Computed values

According to r2SCAN-D4//PBE0-D3(BJ), the gas-phase reaction MgCp2(CO) → MgCp2 + CO (remark: not checked against measurements; a ligand is only loosely held) has a bond dissociation enthalpy at 298 K of 5.2 kJ/mol.
At the PBEsol ΔSCF on r2SCAN+rVV10 geometries level, a C atom (bonded to 3 H and C; one of 2 alike) of intact adsorbed tricarbonyl(2,3-dimethylbutadiene)ruthenium on bare W(110) slab (coverage = 0.88/nm2) (remark: not checked against measurements; at best metastable, as a reacted form is lower; a charge-transfer final state, so the main line may lie higher) shows a core-level C 1s binding-energy shift (relative to C bonded to 3 H and C in gaseous Ru(dmbd)(CO)3, after adding the adsorbate-free surface's work function) of -0.95 eV.